{"formula": "Mo(111) with adsorbed MoOF", "xc": "r2SCAN+rVV10//rev-vdW-DF2", "remark": "the same calculation in rev-vdW-DF2 missed its lab check on binding energies", "harmonic free energy of adsorption at 10 Pa (200 °C) [eV]": -5.23, "harmonic free energy of adsorption at 10 Pa (300 °C) [eV]": -4.93, "harmonic free energy of adsorption at 10 Pa (400 °C) [eV]": -4.64}
{"formula": "adsorbed MoBr4 on Si-terminated tetragonal MoSi2(112)", "xc": "rev-vdW-DF2", "remark": "this method missed its lab check on binding energies", "harmonic free energy of adsorption at 10 Pa (200 °C) [eV]": -1.56, "harmonic free energy of adsorption at 10 Pa (300 °C) [eV]": -1.28, "harmonic free energy of adsorption at 10 Pa (400 °C) [eV]": -1.00}
{"formula": "Ru(10-11) with adsorbed CH3OH", "xc": "r2SCAN+rVV10//rev-vdW-DF2", "remark": "the same calculation in rev-vdW-DF2 missed its lab check on binding energies", "harmonic free energy of adsorption at 10 Pa (200 °C) [eV]": 0.20, "harmonic free energy of adsorption at 10 Pa (300 °C) [eV]": 0.43, "harmonic free energy of adsorption at 10 Pa (400 °C) [eV]": 0.66}
{"formula": "Ti(C6H6)2 on the Si-terminated (021) facet of TiSi2 in the C49 structure (axis convention a < c < b)", "xc": "optB88-vdW//rev-vdW-DF2", "remark": "the same calculation in rev-vdW-DF2 missed its lab check on binding energies", "harmonic free energy of adsorption at 10 Pa (200 °C) [eV]": 0.31, "harmonic free energy of adsorption at 10 Pa (300 °C) [eV]": 0.57, "harmonic free energy of adsorption at 10 Pa (400 °C) [eV]": 0.83}
{"formula": "Al(CH3CH(CH2)CH3)2(acetylacetonate) adsorbed on NiAl(110) with mixed Al–Ni termination", "case": "acac: acetylacetonate", "xc": "optB88-vdW//rev-vdW-DF2", "remark": "the same calculation in rev-vdW-DF2 missed its lab check on binding energies", "harmonic free energy of adsorption at 10 Pa (200 °C) [eV]": 0.35, "harmonic free energy of adsorption at 10 Pa (300 °C) [eV]": 0.71, "harmonic free energy of adsorption at 10 Pa (400 °C) [eV]": 1.06}
{"formula": "NiI2 adsorbed on Ni/Si-terminated NiSi(111)", "xc": "rev-vdW-DF2", "remark": "this method missed its lab check on binding energies; some starts fell apart, so it may be short-lived", "harmonic free energy of adsorption at 10 Pa (200 °C) [eV]": -2.91, "harmonic free energy of adsorption at 10 Pa (300 °C) [eV]": -2.64, "harmonic free energy of adsorption at 10 Pa (400 °C) [eV]": -2.37}
{"formula": "HCHO adsorbed on Si-terminated PtSi(011) (axes b < a < c)", "xc": "RPBE//rev-vdW-DF2", "remark": "the same calculation in rev-vdW-DF2 missed its lab check on binding energies", "harmonic free energy of adsorption at 10 Pa (200 °C) [eV]": -0.18, "harmonic free energy of adsorption at 10 Pa (300 °C) [eV]": 0.08, "harmonic free energy of adsorption at 10 Pa (400 °C) [eV]": 0.34}
{"formula": "Si(CH3)3(OC(CF3)(CHC(CF3)(O))) on Ir(111)", "xc": "r2SCAN+rVV10//rev-vdW-DF2", "remark": "the same calculation in rev-vdW-DF2 missed its lab check on binding energies", "harmonic free energy of adsorption at 10 Pa (200 °C) [eV]": -1.18, "harmonic free energy of adsorption at 10 Pa (300 °C) [eV]": -0.84, "harmonic free energy of adsorption at 10 Pa (400 °C) [eV]": -0.50}
{"formula": "Rh(111) with adsorbed CH2CCO", "xc": "optB88-vdW//rev-vdW-DF2", "remark": "the same calculation in rev-vdW-DF2 missed its lab check on binding energies", "harmonic free energy of adsorption at 10 Pa (200 °C) [eV]": -1.64, "harmonic free energy of adsorption at 10 Pa (300 °C) [eV]": -1.36, "harmonic free energy of adsorption at 10 Pa (400 °C) [eV]": -1.08}
{"formula": "Co(tmeda)Cl2 adsorbed on Al/Co-terminated CoAl(110)", "case": "tmeda: tetramethylethylenediamine", "xc": "optB88-vdW//rev-vdW-DF2", "remark": "the same calculation in rev-vdW-DF2 missed its lab check on binding energies; some starts fell apart, so it may be short-lived", "harmonic free energy of adsorption at 10 Pa (200 °C) [eV]": -0.55, "harmonic free energy of adsorption at 10 Pa (300 °C) [eV]": -0.25, "harmonic free energy of adsorption at 10 Pa (400 °C) [eV]": 0.05}